{"compound": "Sr₂P", "space_group": "I4₁/amd", "method": "GAM", "E_f [eV per atom]": -0.43}
{"compound": "Mg3ZrAg4", "space_group": "P4/mmm", "method": "r2SCAN+D3(BJ)-ATM", "E_f [eV per atom]": -0.13}
{"compound": "LiAgTe", "space_group": "Cmme", "method": "HSE06", "E_f [eV per atom]": -0.62}
{"compound": "MgHg₂Te₃", "space_group": "P3m1", "method": "PET-OMAD-S (machine-learned potential)", "E_f [eV per atom]": -0.36}
{"compound": "In₆PSb₅", "space_group": "C222", "method": "AM05", "remark": "doubtful: it includes the strain energy of another functional's geometry", "E_f [eV per atom]": -0.10}
{"compound": "Zr2PSeS", "space_group": "P2/m", "method": "PET-OMat-S (machine-learned potential)", "remark": "doubtful: it includes the strain energy of another functional's geometry", "E_f [eV per atom]": -1.44}
{"compound": "CaIrAg", "space_group": "Imma", "method": "PET-OMAD-S (machine-learned potential)", "E_f [eV per atom]": -0.24}
{"compound": "W₆PbGe₂P₃", "space_group": "Cmm2", "method": "PBEsol", "E_f [eV per atom]": 0.02}
{"compound": "ordered W₀.₅Mo₀.₅Co", "space_group": "Cmmm", "method": "vdW-DF2", "E_f [eV per atom]": 0.03}
{"compound": "Ti₄SbN₂S", "space_group": "P6̄m2", "method": "PBEsol", "E_f [eV per atom]": -1.49}
{"compound": "Mg₅ZnO₆", "space_group": "P31m", "method": "r²SCAN", "E_f [eV per atom]": -2.72}
{"compound": "half-Heusler HfRhSb", "space_group": "F-43m", "method": "LDA", "E_f [eV per atom]": -0.98}
{"compound": "CdGe₂Br₆", "space_group": "C2/m", "method": "SCAN+rVV10", "E_f [eV per atom]": -0.90}
{"compound": "RbSrCaO₆I", "space_group": "R3", "method": "PBEsol+D3(BJ)", "remark": "doubtful: it includes the strain energy of another functional's geometry", "E_f [eV per atom]": -1.98}
{"compound": "Li₂ZrF₆", "space_group": "P3̄1m", "method": "PET-MAD-S 1.6+D3(BJ) (machine-learned potential)", "E_f [eV per atom]": -3.73}
{"compound": "CaB2GeO6", "space_group": "R-3", "method": "r²SCAN", "E_f [eV per atom]": -2.63}
{"compound": "Bi₂O₃", "space_group": "R3̄c", "experimental value": "Bi2O3 (bismite, P21/c): formation enthalpy = -137.4 kcal/mol", "method": "HSE06", "E_f [eV per atom]": -1.05}
{"compound": "GaAl₇N₄P₄", "space_group": "R3m", "method": "SOGGA11", "remark": "doubtful: it includes the strain energy of another functional's geometry", "E_f [eV per atom]": -0.67}
{"compound": "LaPdIn₂Si", "space_group": "Imm2", "method": "PET-OMat-S (machine-learned potential)", "E_f [eV per atom]": -0.54}
{"compound": "In₄N₂PAs", "space_group": "P3m1", "method": "MS1", "E_f [eV per atom]": 0.13}
{"compound": "ordered Sc₀.₅In₀.₅N", "space_group": "P3m1", "method": "rSCAN", "remark": "doubtful: it includes the strain energy of another functional's geometry", "E_f [eV per atom]": -1.02}
{"compound": "Li₂PbGeS₃Se", "space_group": "Cm", "method": "optB88-vdW", "E_f [eV per atom]": -0.96}
{"compound": "Y₂Ir₃Ga", "space_group": "R3̄m", "method": "SCAN+rVV10", "remark": "doubtful: it includes the strain energy of another functional's geometry", "E_f [eV per atom]": -0.96}
{"compound": "CaAuSi₃", "space_group": "I4mm", "method": "r2SCAN+SOC", "E_f [eV per atom]": -0.35}
{"compound": "BaSr2CaSe2S2", "space_group": "P2/m", "method": "AM05", "E_f [eV per atom]": -2.00}
{"compound": "K₂SrI₄", "space_group": "C2/m", "method": "r²SCAN", "E_f [eV per atom]": -1.92}
{"compound": "V₂BC", "space_group": "Amm2", "method": "r2SCAN+SOC", "E_f [eV per atom]": -0.62}
{"compound": "SnTeSe₄", "space_group": "C2/m", "method": "optB88-vdW", "E_f [eV per atom]": -0.14}
{"compound": "Hf4GeC2P", "space_group": "P-6m2", "method": "PBEsol", "E_f [eV per atom]": -1.04}
{"compound": "Zr₃TaNi₂", "space_group": "Fmm2", "method": "SevenNet-0 (machine-learned potential)", "E_f [eV per atom]": -0.25}
{"compound": "Na8Se3S", "space_group": "Pm-3m", "method": "PET-MAD-S 1.6+D3(BJ) (machine-learned potential)", "E_f [eV per atom]": -1.31}
{"compound": "LaHf2In3", "space_group": "P4/mmm", "method": "r²SCAN", "E_f [eV per atom]": -0.27}